| compound | case | functional | remark | result |
|---|---|---|---|---|
| solid Fe(C9H14P)(C5H5) (C9H14P has SMILES CC(C)(C)[PH+]=C1C=CC=C1) | molecular solid, space group P212121, 4 formula units in the primitive cell | r²SCAN+rVV10//rev-vdW-DF2 | the same calculation in rev-vdW-DF2 missed its lab check on differences between like compounds; melting and decomposition are ignored | log10 VP (Pa, 25 °C) -1.8; log10 VP (Pa, 50 °C) -0.3; log10 VP (Pa, 100 °C) 2.0; log10 VP (Pa, 150 °C) 3.7; T_sub at a vapor pressure of 1 Torr 377 K |
| solid In2(C4H11OSi)2(CH2SiMe3)4 (C4H11OSi has SMILES C[Si](C)(C)C[O-], CH2SiMe3 has SMILES C[Si](C)(C)[CH2-]) | hypothetical P-1 molecular crystal with 2 formula units in the primitive cell, packing taken from the Ga analog | PBE0-D4//rev-vdW-DF2 | the same calculation in rev-vdW-DF2 missed its lab check on differences between like compounds; melting and decomposition are ignored; this method overstates metal-organics' vapor pressures, on average over tenfold; a very soft mode may overstate the entropy and pressure | log10 VP (Pa, 25 °C) -4.0; log10 VP (Pa, 125 °C) 2.3; log10 VP (Pa, 175 °C) 4.4; log10 VP (Pa, 225 °C) 6.0; T_sub at a vapor pressure of 1 Torr 395 K |
| solid Hf(C6H10NO)2(NEt2)2 (C6H10NO has SMILES CN=C(C)C=C(C)[O-]) | molecular crystal, space group C2/c, 2 formula units per primitive cell, hypothetical packing copied from the Zr analogue | rev-vdW-DF2 | this method missed its lab check on differences between like compounds; melting and decomposition are ignored; this method overstates metal-organics' vapor pressures, on average over tenfold; this functional's sublimation energies depend on the pseudopotentials | log10 VP (Pa, 25 °C) -4.6; log10 VP (Pa, 100 °C) 0.0; log10 VP (Pa, 150 °C) 2.2; log10 VP (Pa, 200 °C) 3.9; T_sub at a vapor pressure of 1 Torr 421 K |
| solid Zn2(C17H32N3)2(Et)2 (C17H32N3 has SMILES CCN(CC)C(=NC1CCCCC1)[N-]C1CCCCC1) | molecular crystal, space group P-1 | PBE0-D4//rev-vdW-DF2 | the same calculation in rev-vdW-DF2 missed its lab check on differences between like compounds; melting and decomposition are ignored; this method overstates metal-organics' vapor pressures, on average over tenfold; a very soft mode may overstate the entropy and pressure | log10 VP (Pa, 25 °C) -3.9; log10 VP (Pa, 125 °C) 2.4; log10 VP (Pa, 175 °C) 4.4; log10 VP (Pa, 225 °C) 6.1; T_sub at a vapor pressure of 1 Torr 393 K |